DFT results

Formula  Space group  Case  Method  Remark  Result
magnesium oxide  Fm-3m  Fe_{Mg} center, charge 0, spin 2, about C2h symmetry, nucleus: Mg with 6 O at 2.06 to 2.11 Å, 4.21 Å from the atom with the most spin, mean of 4 alike  PBEsol on HSE06 geometries  -  CQ(²⁵Mg) -1.08 MHz; N↑ − N↓ in the atom's Voronoi cell 0.005 electrons
amorphous In-Ga-Zn-O (In:Ga:Zn = 1:2:1)  -  Zn atom (bonded to 4 O; 1.98 Å from the defect) at an O vacancy (charge +2; the missing O was bonded to 1 In and 2 Zn; nearest metals Zn at 2.0 Å, In at 2.0 Å, Zn at 2.1 Å, Ga at 3.5 Å and In at 3.7 Å)  r2SCAN meta-GGA  such values missed their lab check; a learned potential made the glass; includes a lasting rearrangement of the glass; the sign means little, as η is near 1  ⁶⁷Zn quadrupole coupling constant (C_Q) 29.0 MHz; EFG tensor asymmetry 0.90
SiO2/Si(001) under 1.5% biaxial compressive strain  -  added O atom (bonded to 2 Si at 1.62 Å with an angle of 155°; 8.1 Å into the Si from the interface) at interstitial O (charge 0; 8.1 Å into the Si from the interface) in a stack  HSE06 ΔSCF  atoms' shifts narrowly missed their lab check; one small model of the interface; includes this model's interface dipole  O 1s chemical shift from the average binding energy in the bulk-like region of the amorphous SiO2 in the absence of the defect -1.96 eV
Al1 Ga1 Sb2  P-4m2  Pt_{Ga} center, alloy with an ordered atomic arrangement  DD-RSH-CAM  a lower state may be missing  highest thermodynamically stable charge state 1 e
alpha-quartz SiO2  P3221  C on O's site next to interstitial Cu, net spin 1 μB at charge 0 and 0 μB at charge -1, in a metastable form at charge 0  HSE06 hybrid DFT  such values missed their lab check  relaxation energy in charge state 0, from the equilibrium geometry of charge state -1 1.35 eV; relaxation energy in charge state -1, from the equilibrium geometry of charge state 0 1.24 eV
diffusion of the pair of substitutional Cu and a vacancy on Ni sites along the Σ3 (111)[1-10] symmetric tilt grain boundary in CsCl-type NiAl  -  -  r2SCAN meta-GGA  not checked against measurements  segregation energy relative to the same defect in bulk NiAl (negative = favourable) -0.42 eV
amorphous Ga-Zn oxide (Ga:Zn = 2:1)  -  Ga atom (bonded to 4 O at 1.81 to 1.96 Å) (the higher in coupling of 2 such), defect-free, quenched sample 4  r2SCAN with semicore states  such values missed their lab check; a learned potential made the glass  nuclear quadrupole coupling constant C_Q of ⁷¹Ga 28.0 MHz
C_i near the SiO2/4H-SiC(0001) and (000-1) interfaces (structure model 3)  -  depth 1.5 Å in 4H-SiC, interface 1, (0001) Si-face 4H-SiC against SiO2, 2 C + 1 Si coordinated (charge +2), 1 C + 3 Si coordinated (charge -2)  r2SCAN meta-GGA  one site in one model; its depth differs with its charge; the same calculation in HSE06 missed its lab check  thermodynamic transition level ε(0/-1) relative to the 4H-SiC valence band maximum 2.08 eV
reaction Ir(Me-amd)(CO)2* → Ir(Me-amd)(CO)* + CO* on Ir(111) precovered with 11.2 Al per nm²  -  1.61 nm² cell, Me-amd: N,N'-dimethylacetamidinate  rev-vdW-DF2  this method missed its lab check on clean surfaces' barriers; the surface itself rearranges; an adsorbed state may be short-lived; the barrier may be far too high, as the path may not begin at the reactant's lowest pose; the search may have missed a lower arrangement of the layer  reaction barrier measured from the adsorbed reactant 1.78 eV
reaction Ru(C6H6)(chd)(g) + AlH3(N(CH3)3)(g) → RuAl(s) + C6H6(g) + 3/4 N(CH3)3(g) + 13/4 C2H4(g) + 1/4 HCN(g)  -  chd: 1,3-cyclohexadiene  ωB97M(2) with measured sublimation enthalpies and rev-vdW-DF2's formation energy of the solid  the same calculation in ωB97M-V missed its lab check  ΔHr at 298 K -0.19 eV
IrAl  Pm-3m  W migration by the vacancy mechanism, on Ir's site, paired with a vacancy of Ir  r2SCAN meta-GGA  a structure wasn't relaxed in its final electronic state  net atomic charge of W from Bader analysis, lowest-energy state -2.08 e; local magnetic moment on W in the most stable configuration 0 Bohr magnetons; defect-induced volume change upon relaxation, lowest-energy state -2.6 Å³; shortest W–Al interatomic distance in the most stable configuration 2.57 Å; shortest W–Ir interatomic distance in the most stable configuration 3.03 Å
Mg/W-codoped HfO2 in the antipolar Pbca phase, 6.25 cation% Mg and 6.25 cation% W  -  σ = 0, single SQS configuration, Hf28Mg2W2O64  DFT-LDA  not checked against measurements  energy relative to the polar orthorhombic Pca2_1 phase -13.2 meV per formula unit